Calculated properties

Formula & Symmetry & System & Functional & Remark & Result \\
\hline
H at an interstitial site in amorphous Ga-Zn oxide (Ga:Zn = 1:1 at. ratio) & - & structure 7, 162 atoms per cell & DFT-r2SCAN & a learned potential made the glass; the activation energy is too high, to judge by measurements & macroscopic migration barrier, highest saddle on the easiest long-range path minus deepest-site energy, q = +1 1.27 eV \\
La$_2$Ni$_3$ & #64 & geometry optimized at the r²SCAN level, axis convention a < c < b & r²SCAN + Boltzmann transport with a constant mean free path & not checked against measurements & transverse ordinary magnetoresistance Δρ/ρ$_0$ (three-axis mean, B × mean free path = 100 T·nm) 2.2 %; transverse ordinary magnetoresistance Δρ/ρ$_0$ (three-axis mean, B × mean free path = 1000 T·nm) 58 %; longitudinal orbital magnetoresistance Δρ/ρ at Bℓ = 100 T nm, averaged over three axes 0.96 %; longitudinal orbital magnetoresistance Δρ/ρ at Bℓ = 1000 T nm, averaged over three axes 18 % \\
Mo-containing Σ7 (0001) CSL twist boundary in hcp Ru & - & substitutional at Ru site, 0.75 solute atoms/nm² & PBEsol + Landauer transport & the same calculation in r2SCAN missed its lab check on pure metals' clean boundaries; may not be converged & change in specific resistance relative to the clean grain boundary 0.009 fΩ m²; RA 0.634 fΩ m²; electron reflection coefficient R (mean) 51.5 %; Landauer conductance divided by cross-sectional area 0.8124 ×10¹⁵ S/m² \\
α-cristobalite SiO$_2$(101) slab bearing 4.9 single silanols (≡Si-OH) per square nanometer of surface & - & band of the O-H stretch of weakly hydrogen-bonded OH bonded to Si (2 modes per cell) at the reacting site after the step O-H* + Si(nPr)Cl3 → O-SiCl3* + C3H8, 1.6 nm² per periodic cell & r²SCAN+rVV10 & such values missed their lab check in r2SCAN+rVV10; the product may have lower forms & harmonic vibrational frequency of the band's lowest mode 3751 cm⁻¹; harmonic frequency ω of the band's highest-frequency mode 3763 cm⁻¹ \\
amorphous In-Ga-O with In:Ga = 3:1 & - & O atom (bonded to 3 In at 2.00 to 2.10 Å), quenched structure 2, no defects & HSE06 on r²SCAN geometries & such values missed their lab check; a learned potential made the glass & C_Q(¹⁷O) 5.03 MHz \\
a-InGaZnO (In:Ga:Zn = 3:1:1) & - & O atom (bonded to 1 In, 2 Ga and 1 Zn; 3.78 Å from the defect) at an O vacancy (charge 0; the missing O was bonded to 2 In and 1 Zn; nearest metals In at 1.7 Å, Zn at 1.8 Å, In at 1.9 Å, In at 3.3 Å and Zn at 3.3 Å) & HSE06 on r²SCAN geometries & such values missed their lab check; a learned potential made the glass; it may ionize in a larger cell; includes a lasting rearrangement of the glass & C_Q(¹⁷O) -2.69 MHz \\
MgO in the rock-salt structure with Be occupying 5 of the 16 Mg sites in the cell & - & most stable configuration found, fully relaxed, P1 symmetry, pseudocubic a ≤ b ≤ c, clamped single-domain values at 0 K & r²SCAN+rVV10 with PBEsol's Born charges and ε∞ & not checked against measurements; the rock-salt cell is probably only metastable; r2SCAN+rVV10 misses the rise in permittivity seen in real (Be,Mg)O films & effective dielectric constant along the c axis over a ±1 MV/cm field range 9.78; field-induced polarization at 1 MV/cm along the c axis 0.78 μC cm⁻²; stored energy density at 1 MV/cm along the c axis 0.39 J/cm³ \\
NiSi & #62 & structure type MnP, b < a < c, biaxial tension with ε$_{xx}$ = ε$_{yy}$ and σ$_{zz}$ = 0, z ⊥ (100) & DFT-r2SCAN & - & strain along the plane normal under 7% biaxial strain -5.8 %; strain along the plane normal under 7.2% biaxial strain -6.1 %; strain along the plane normal under 7.5% biaxial strain -6.6 %; strain along the plane normal under 8% biaxial strain -7.1 % \\
amorphous InGaZnO$_4$ cooled from the melt at 3 K/ps & - & O atom (bonded to 1 In, 1 Ga and 2 Zn; 3.23 Å from the defect) at an O vacancy (charge +2; the missing O was bonded to 1 In and 2 Ga; nearest metals Ga at 2.4 Å, Zn at 2.7 Å, Ga at 2.7 Å, In at 2.8 Å and Zn at 2.8 Å) & LAK on r²SCAN geometries & such values missed their lab check; a learned potential made the glass & C_Q(¹⁷O) -1.46 MHz \\
aqueous [NbF5(OH)]⁻ & - & octahedral, singlet & ωB97M-V/SMD//B3LYP-D4 with no outer waters & - & IAO net charge q(Nb) 2.10 e; mean IAO partial charge on the F ligands -0.56 e; q$_{IAO}$(OH ligand) -0.29 e; intrinsic atomic orbital (IAO) charge of the most positive hydrogen 0.438 e \\
clean (111) surface of copper & - & surface Cu atom (bonded to 9 Cu, and to Al of the adsorbate; level with the adsorbate-free surface's top heavy atom) beside reacted AlH3(NMe3) (split into C3H11AlN (on Cu) and H (on Cu)), areal coverage of 1.14 per square nanometer & r²SCAN on r²SCAN+rVV10 geometries & other products may be lower & ground-state Bader charge of Cu -0.17 e; Bader charge of Cu with the core hole (hole charge included) 0.34 e \\
clean (0001) surface of cobalt & - & O atom (in CO; bonded to C) of the adsorbed product of the step Ru(dmbd)(CO)3 → Ru(dmbd)(CO)2* + CO* (dmbd = 2,3-dimethylbutadiene), areal coverage of 1.19 per square nanometer & PBEsol ΔSCF on r²SCAN+rVV10 geometries & its lab check passed, but had no case like this; the product may have lower forms & Fermi-referenced O 1s XPS binding energy calibrated to a single measured peak 530.83 eV \\
a-Si$_2$N$_2$O with NH$_2$, OH and NH surface densities of 1.7, 3.4 and 3.4 nm⁻² & - & Si2H6 adsorbed, in-plane cell area 1.18 nm² & optB88-vdW//r²SCAN+rVV10 & not checked against measurements; one patch of a glass that a learned potential made; the slab has a lower form & ΔE$_{ads}$ for the molecularly adsorbed state (negative = stable) -0.57 eV \\
O dangling bond (back-bonded to two Hf atoms) with added H near the amorphous HfO$_2$/monolayer WSe$_2$ interface & - & 1.1 Å deep in a-HfO$_2$, measured from interface 1 & HSE06+D3(BJ) & one site in one model; shallow levels aren't counted; a lower structure may be missing & stable charge state across the band gap of monolayer WSe$_2$ 0.00 e \\
the reaction Ir(EtCp)* → Ir* + (EtCp)* on Si-terminated IrSi(011) (axes b < a < c) & - & - & optB88-vdW//rev-vdW-DF2 & the same calculation in rev-vdW-DF2 missed its lab check; DFT didn't follow the whole path & forward activation barrier from the adsorbed reactant 2.47 eV \\
bare TiN(100) & - & reaction Ru(tmm)(CO)3 → Ru(tmm)(CO)2* + CO* (Ru(tmm)(CO)3 = tricarbonyl(trimethylenemethane)ruthenium) at a full inhibitor layer of acetylacetone (enol) (bound by Hacac → C5H7O2* + ½ H2; 3.4 per nm²), 1.78 nm² cell, gas at 10 Pa & transition-state theory on r²SCAN+rVV10 & not checked against measurements; from a constrained structure, not a true saddle; with estimated vibrations & log10 of the reactive sticking coefficient at 250 °C -32.9 \\